{"formula": "HCoO2", "sg": "R-3m", "xc": "HSE06", "theoretical widest gap in the density of states around E_F [eV]": 4.051, "theoretical electronic gap between occupied and empty levels [eV]": 4.051}
{"formula": "HNiOCl", "sg": "R3m", "xc": "PBEsol+DMFT", "maximum long-time d-shell magnetic moment in the paramagnetic phase [μ_B]": 1.872, "maximum equal-time d-shell moment [μ_B]": 1.905}
{"formula": "Au3Ag", "sg": "P63/mmc, hexagonal", "case": "Vac_Au⁰, calculated in a cell of 24 atoms", "xc": "HSE06", "electronic density of states near the Fermi level (within about 0.4 eV) [states/eV per atom]": 0.210}
{"formula": "GdPdSb", "case": "(10-10)-oriented film, about 8 Å thick, with platinum in place of the outermost palladium", "xc": "PBEsol+U+SOC", "magnetic moment per atom [μB/atom]": 2.4}
{"formula": "(010) Rb4IrO4 surface", "sg": "C2/m, monoclinic", "case": "6.5 Å thin film", "xc": "LDA", "magnetic moment per atom [μB/atom]": 0.3}
{"formula": "B2 RhAl", "sg": "Pm-3m, cubic", "case": "Co_Rh, 1 out of 16", "xc": "BEEF-vdW", "substitutional energy [eV]": 1.1}
{"formula": "(11-20) Ti4C2SSe surface", "sg": "P-6m2, hexagonal", "case": "8.0 Å thin film", "xc": "LDA", "theoretical energy gap [eV]": 0.0}
{"formula": "Al4Si2SeS", "sg": "I-4", "xc": "MS2", "cell volume per atom [A^3/atom]": 22}
{"formula": "Sr3Cr2O8", "sg": "C2, monoclinic", "xc": "PBEsol", "compression modulus [GPa]": 90}
{"formula": "(101) Cs2TeI4 surface", "sg": "I4/mmm, tetragonal", "case": "6.4 Å thin film", "xc": "r2SCAN+D3(BJ)-ATM", "ionization potential [eV]": 5.2}
{"formula": "LiBaP", "sg": "P63/mmc, hexagonal", "case": "F_i⁰, calculated in a cell of 24 atoms", "xc": "r2SCAN", "largest displacement of a host atom [Å]": 0.408}
{"formula": "VMo", "sg": "Pm-3m, cubic", "case": "Hf_V, 1 out of 16", "xc": "PBEsol", "electronic density of states near the Fermi level (within about 0.4 eV) [states/eV per atom]": 0.850}
{"formula": "(010) ordered AlP0.8Sb0.2 surface", "sg": "Cm, monoclinic", "case": "7.9 Å thin film", "xc": "HSE12s", "ionization potential [eV]": 6.0}
{"formula": "Au8Ag3", "sg": "C2/m, monoclinic", "xc": "HSE06", "theoretical energy gap [eV]": 0.0}
{"formula": "Zr6Co4AgAu", "sg": "I4/mmm, tetragonal", "xc": "r2SCAN", "formation energy from the elements [eV per atom]": -0.2}
{"formula": "InGaAsSb", "sg": "P4mm", "case": "(110) surface, 8.1 Å film", "xc": "LDA", "work function [eV]": 4.3}
{"formula": "(110) ScNbCo2 surface", "sg": "P4/mmm, tetragonal", "case": "6.4 Å thin film", "xc": "LDA", "magnetic moment per atom [μB/atom]": 0.0}
{"formula": "Rh7Ge", "sg": "Pmm2, orthorhombic", "xc": "r2SCAN", "cell volume per atom [A^3/atom]": 14}
{"formula": "ordered CdS0.6Se0.4", "sg": "Immm, orthorhombic", "xc": "PBEsol", "cell volume per atom [A^3/atom]": 21}
{"formula": "(11-20) RbNaHg2Br6 surface", "sg": "R-3, rhombohedral", "case": "7.1 Å thin film", "xc": "PBEsol+D3", "remark": "doubtful: the cells may differ in a second way, such as a distortion that only some of them made, so their differences needn't come from the stated change", "E_vac − E_CBM [eV]": 4.1}
{"formula": "ZrMoO5", "sg": "C2/c", "case": "Cl substituting for O (site 2 of 3), 1 in 20", "xc": "r2SCAN", "lattice parameter along the a axis [Å]": 8.235, "length of lattice vector b [Å]": 8.489, "unit-cell edge length c [Å]": 7.765, "mean dopant–nearest-neighbour distance [Å]": 2.296, "ΔV/V (per-atom volumes) [%]": 3.254}
{"formula": "GeSi5", "sg": "P63mc, hexagonal", "case": "Vac_Si⁰ (site 3 of 5), Ge-rich limit, 48-atom supercell", "xc": "LDA", "remark": "doubtful: it includes the strain energy of another functional's geometry", "E_f [eV]": 2.8}
{"formula": "In3Cu2Co2Sb3", "sg": "P3m1, trigonal", "case": "Ru_Co (next to 1 Cu, 1 In and 6 Sb), 1 out of 6", "xc": "HISS", "electronic density of states near the Fermi level (within about 0.4 eV) [states/eV per atom]": 0.306}
{"formula": "MgCd2ZnS3Te", "sg": "Pm, monoclinic", "xc": "LDA", "cell volume per atom [A^3/atom]": 24}